Calculated properties

With r2SCAN on r2SCAN+rVV10 geometries, we obtain for a surface O atom (bonded to 3 Al, and to Ti of the adsorbate; level with the adsorbate-free surface's top heavy atom; one of 3 alike) beside reacted TiI4 (split into I3Ti (on Al and O) and I (on Al)) on clean (0001)-oriented α-Al2O3 surface (at a coverage of 0.73/nm²) (remark: other products may be lower; less sure, as electrons probably drifted into a level that the hole pulls down) a Bader charge on core-ionised O, counting the hole's positive charge of -0.92 e.
With r2SCAN, we obtain for an O-site vacancy complexed with a Hf-site vacancy in hafnon (hafnium silicate) (charge -2, atom: O with 2 Si at 1.65 to 1.76 Å and 1 Hf at 2.31 Å, 4.2 Å from the defect) a ground-state partial charge on oxygen from Bader analysis of -1.61 e and an O Bader charge variation ΔQ with respect to the perfect lattice of -0.13 e.